HSE06 ΔSCF on r2SCAN+rVV10 geometries gives a surface Si atom (bonded to 3 N, and to N of the adsorbate; 0.2 Å below the adsorbate-free surface's top heavy atom; one of 3 alike) beside intact adsorbed Zr(NEtMe)4 on pristine β-Si3N4(0001) (θ = 0.67 nm⁻²) (remark: its lab check passed, but had no case like this; the surface is metastable, as it has a lower form; partly dissociated, with a bond stretched by over 18%) a Si 2p3/2 BE (vs. E_vac of the adsorbate-free surface, one-point calibration to experiment) of 107.11 eV and a Si 2p3/2 binding energy shift relative to the substrate peak of 0.29 eV.

PBEsol ΔSCF on r2SCAN+rVV10 geometries predicts that a surface Si atom (bonded to 3 Si, and to Mo of the adsorbate; 0.2 Å below the adsorbate-free surface's top heavy atom; one of 2 alike) beside reacted MoCl5 (split into Cl3Mo (on Si) and 2 × Cl (on Si)) on bare Si(100), with buckled dimers (p(2×2)) (coverage 0.85 per nm²) (remark: its lab check passed, but had no case like this; other products may be lower) has a Si 2p3/2 BE (vs. E_vac of the adsorbate-free surface, one-point calibration to experiment) of 104.09 eV and a Si 2p3/2 binding energy shift relative to the substrate peak of -0.25 eV.